Computed values

Formula	Symmetry	Case	Functional	Remark	Result
monoclinic ZrO2	P21/c	Ti on Zr's site, charge -1, spin 1/2, about C1 symmetry, nucleus: Zr with 7 O at 2.06 to 2.29 Å, 3.43 Å from the atom with the most spin	DD-PBE0 on HSE06 geometries	-	integrated spin magnetization in the atom's Voronoi volume 0.004 electrons
Si	-	B–Ni complex (B_Si–Ni_i), charge 0, spin 1/2, about Cs symmetry, nucleus: B with 4 Si at 2.07 to 2.17 Å and 1 Ni at 2.10 Å, part of the defect, 2.1 Å from the atom with the most spin	hybrid DFT (HSE06)	-	integrated spin magnetization in the atom's Voronoi volume 0.047 electrons; PAW-sphere s spin population of the atom 0.002 electrons; p-projected spin magnetization within the atom's PAW sphere 0.026 electrons
zinc-blende SiGe	F-43m	Zn on Si's site, an ordered alloy, charge -1, spin 1/2, about Cs symmetry, nucleus: Si with 4 Ge at 2.40 to 2.41 Å, 6.05 Å from the atom with the most spin, mean of 2 alike	hybrid DFT (HSE06)	probably depends on the cell's size	integrated spin magnetization in the atom's Voronoi volume 0.029 electrons; PAW-sphere s spin population of the atom 0.001 electrons; p-projected spin magnetization within the atom's PAW sphere 0.013 electrons; N_d↑ − N_d↓ in the atom's PAW sphere 0.001 electrons
ferroelectric orthorhombic HfO2	-	Ti-for-Hf substitution (Ti_Hf), charge +2, spin 1, about C1 symmetry, nucleus: Hf with 7 O at 2.10 to 2.22 Å, 3.26 Å from the atom with the most spin	PBEsol on HSE06 geometries	a lower, rearranged state exists; the electron may be partly the host's own	integrated spin magnetization in the atom's Voronoi volume -0.006 electrons
GaP	-	Te–vacancy complex (Te_P–V_P), charge +1, spin 1/2, about C1 symmetry, nucleus: Ga with 3 P at 2.37 to 2.38 Å, with the most spin	r²SCAN on HSE06 geometries	this charge is never the stable one	integrated spin magnetization in the atom's Voronoi volume 0.389 electrons
Ge	-	C–N complex (C_Ge–N_Ge), at the measured lattice, charge -2, spin 1/2, about C1 symmetry, nucleus: Ge with 3 Ge at 2.49 to 2.54 Å, 3.22 Å from the atom with the most spin	DD-PBE0 on HSE06 geometries	probably depends on the cell's size	integrated spin magnetization in the atom's Voronoi volume 0.117 electrons
ordered Hf0.5Zr0.5O2	Pc	Al–F complex (Al_Hf–F_O), polar orthorhombic phase, Hf and Zr in alternate (001) planes, charge -1, spin 1/2, on the O site with 2 Hf and 1 Zr at a mean 2.11 Å, about C1 symmetry, nucleus: Hf with 7 O at 2.06 to 2.33 Å, 3.26 Å from the atom with the most spin	PBEsol on HSE06 geometries	-	integrated spin magnetization in the atom's Voronoi volume 0.084 electrons
4H-SiC	P63mc	Sc on Si's site next to Si on C's site, 4H polytype, charge 0, spin 1/2, on the quasi-cubic site of C and the quasi-cubic site of Si, about C3v symmetry, nucleus: Si with 3 Si at 2.17 to 2.18 Å and 1 Sc at 2.53 Å, part of the defect and with the most spin	r²SCAN on HSE06 geometries	-	integrated spin magnetization in the atom's Voronoi volume 0.462 electrons
α-quartz SiO2	P3221	B–Na complex (B_Si–Na_i), charge +1, spin 1/2, about C1 symmetry, nucleus: Si with 4 O at 1.61 to 1.62 Å, 3.82 Å from the atom with the most spin	hybrid DFT (HSE06)	not fully relaxed	integrated spin magnetization in the atom's Voronoi volume 0.001 electrons; N_d↑ − N_d↓ in the atom's PAW sphere 0.001 electrons
MgO	Fm-3m	Sc on Mg's site next to a vacancy of O, charge 0, spin 1/2, about C2v symmetry, nucleus: Sc with 5 O at 2.13 to 2.25 Å, part of the defect and with the most spin	r²SCAN on HSE06 geometries	-	integrated spin magnetization in the atom's Voronoi volume 0.651 electrons
hafnon (HfSiO4)	-	Si–vacancy complex (Si_Hf–V_O), charge +1, spin 1/2, about Cs symmetry, nucleus: Hf with 8 O at 2.10 to 2.28 Å, 3.65 Å from the atom with the most spin	PBEsol on HSE06 geometries	this charge is never the stable one	integrated spin magnetization in the atom's Voronoi volume 0.013 electrons
rutile SnO2	P42/mnm	Y on Sn's site, charge +1, spin 1, about C2v symmetry, nucleus: Sn with 6 O at 1.99 to 2.16 Å, 2.16 Å from the atom with the most spin, mean of 2 alike	DD-PBE0 on HSE06 geometries	-	integrated spin magnetization in the atom's Voronoi volume -0.007 electrons
rutile TiO2	P42/mnm	Mo-for-Ti substitution (Mo_Ti), charge -1, spin 3/2, about D2h symmetry, nucleus: Ti with 6 O at 1.92 to 2.00 Å, 3.56 Å from the atom with the most spin, mean of 4 alike	PBEsol on HSE06 geometries	-	integrated spin magnetization in the atom's Voronoi volume 0.067 electrons
cubic diamond (C)	-	Al–S complex (Al_C–S_C), charge 0, spin 1/2, about Cs symmetry, nucleus: C with 4 C at 1.48 to 1.55 Å, 2.64 Å from the atom with the most spin, mean of 2 alike	r²SCAN on HSE06 geometries	-	integrated spin magnetization in the atom's Voronoi volume 0.023 electrons
hexagonal La2O3	-	Y-for-La substitution (Y_La), charge +1, spin 1/2, about C1 symmetry, nucleus: La with 7 O at 2.30 to 2.85 Å, 2.85 Å from the atom with the most spin	r²SCAN on HSE06 geometries	-	integrated spin magnetization in the atom's Voronoi volume 0.000 electrons
tetragonal SrTiO3	I4/mcm	Os on Ti's site, charge -1, spin 1/2, about C4h symmetry, nucleus: Ti with 6 O at 1.85 to 2.02 Å, 3.87 Å from the atom with the most spin, mean of 2 alike	DD-PBE0 on HSE06 geometries	some of the distortion may be the host's own	integrated spin magnetization in the atom's Voronoi volume -0.021 electrons